Calculated properties

Q: What does DFT (r2SCAN) give for LiVCoAl (F-43m) (-2.4% biaxial strain in the (001) plane) (remark: without LO-TO splitting)?
A: The highest phonon wavenumber at q = 0 (without LO–TO splitting) is 554 cm⁻¹.